Simulation summary

CsTi3Si2O(PO4)6 (space group C2/c) by r²SCAN+U → distance to the next valence band of its spin 0.00 eV, distance to the valence top of the other spin 2.92 eV
C10H22Br2N2 (space group C2/c) by r²SCAN+rVV10 → mean electron mass 1.50 electron masses